## gas-phase dissociative ionization e⁻ + AuMe2(PMe3) → AuMe2 + PMe3⁺ + 2 e⁻
r²SCAN-D4//ωB97X-D3(BJ) results
remark: not checked against measurements
0 K thermochemical limit for the reaction: 8.69 eV